Simulation summary

Q: What does PBEsol give for NaBi2 (Fd-3m, no. 227)?
A: The bulk modulus is 36 GPa.